Within band alignment (HSE06, as a correction to r2SCAN+rVV10), a monoclinic GaCl₃(2 0 -1) slab [#12] (against: GaAs) (remark: about 0.4 eV less on a face of like energy) is found to have a VBO for holes coming from GaAs (HSE06, most stable face) of 3.69 eV.